| compound | symmetry | case | functional | remark | result |
|---|---|---|---|---|---|
| Sc2Co3Al(10-10) surface | P63/mmc, no. 194 | d_slab = 8.7 Å | DFT (PBEsol) | doubtful: the cells may be in different spin or electronic states, so their differences needn't come from the stated change | density of states within about 0.2 eV of the Fermi level 1.215 states/eV per atom; spin polarisation near the Fermi level -17.42 % |
| La2Pt2Au | P4/mbm, no. 127 | neutral H interstitial defect (H_i), supercell size: 30 atoms, reference: pure elements | r2SCAN+SOC | doubtful: it includes the strain energy of another functional's geometry | formation energy -0.26 eV |
| W4Ta3Mo9 | Pm-3m | - | PET-OMat-S (machine-learned potential) | - | formation energy -0.11 eV per atom |
| Ca2IrPtN2 | Pmmm, no. 47 | - | mBEEF | - | density of states within about 0.4 eV of the Fermi level 0.307 states/eV per atom |
| CrPdAs | Pnma | (010) surface, 7.5 Å film | PET-OMat-S (machine-learned potential) | - | surface energy 1.03 J/m² |
| IrRh3(1 1 0) surface | Pmmm, no. 47 | d_slab = 10.9 Å | DFT (LDA) | doubtful: it includes the strain energy of another functional's geometry | surface energy 2.71 J/m² |
| Ba2ThAg2Se5(1 0 0) surface | C2/m, no. 12 | d_slab = 6.3 Å | hybrid DFT (HSE06) | - | mean distance to the nearest neighbour 2.752 Å; distance between the film's outermost nuclei 4.029 Å; shortest distance between two atoms 2.557 Å |
| Cr2MoAu12 | I4/m | - | PBEsol+DMFT | - | calculated band gap 0.00 eV |
| Sc6RuP2 | P31m, no. 157 | neutral Sc-site vacancy (V_Sc) (12-fold site), periodic cell with 27 atoms | DFT (PBEsol) | - | density of states within about 0.4 eV of the Fermi level 0.945 states/eV per atom |
| Sn4S3Se5 | P3m1, no. 156 | - | r2SCAN+D3(BJ) | - | lattice constant a 3.763 Å; lattice constant c 24.46 Å |
| ZrTi2Sn2Se10 | - | ultrathin sheet | r2SCAN+rVV10 | - | electron affinity 5.45 eV |
| Ba2Zn2O2SeTe | P3m1 | (11-20) surface, 4.2 Å film | DFT (r2SCAN) | - | ionization energy 4.49 eV |
| MgSc2Pd4Sn(11-20) surface | R-3m, no. 166 | d_slab = 9.1 Å | WC | - | calculated band gap 0.00 eV |
| beta-MoSi2 | P6222 | Rh substituting for Si, 1 in 18 | DFT (r2SCAN) | - | lattice constant a 4.646 Å; lattice constant c 6.494 Å; mean distance from the doped site to its 10 nearest neighbours 2.616 Å; change in volume per atom 1.355 % |
| RuPtNi2 | P4/mmm | - | PET-OMat-S (machine-learned potential) | - | volume 12.8 Å³ per atom |
| ZnTiSiO5 | Cc, no. 9 | Bi-on-Si substitution (Bi_Si), on 1 of 4 sublattice sites | r2SCAN+D3(BJ) | - | net spin moment of the cell 1 μB; largest spin moment on one atom 0.197 μB |
| hexagonal gadolinium oxide | P-3m1, no. 164 | Sc-on-Gd substitution (Sc_Gd), on 1 of 12 sublattice sites | PET-OMat-S (machine-learned potential) | - | substitution energy 0.27 eV |
| Hf2ZrS4Se2 | Cm, no. 8 | ultrathin sheet, 2-layer stack | r2SCAN+D3(BJ) | doubtful | electron affinity 5.10 eV |
| CaAl2O4 | P21/m | Re substituting for Al (site 1 of 2), 1 in 8 | DFT (PBEsol) | - | net spin moment of the cell 2 μB |
| Zr2S3 | C2/m | neutral Zr vacancy (site 1 of 3), 30-atom cell, S-rich | PET-OMat-S (machine-learned potential) | - | formation energy -1.17 eV |
| AgZnGaS3(0 1 0) surface | Cm, no. 8 | d_slab = 9.5 Å | HISS | - | ionization energy 6.94 eV |
| Cd3Zn2SSe4 | R3m, no. 160 | - | r2SCAN+D4 | - | hole mass (harmonic mean over directions) 0.345 m_e |
| UIr3(1 1 1) surface | Pm-3m, no. 221 | d_slab = 11.6 Å | LDA+SOC | - | surface energy 2.53 J/m² |
| LiO3 | Imm2 | (100) surface, 8.2 Å film | PET-MAD-S 1.6 (machine-learned potential) | - | surface energy 0.33 J/m² |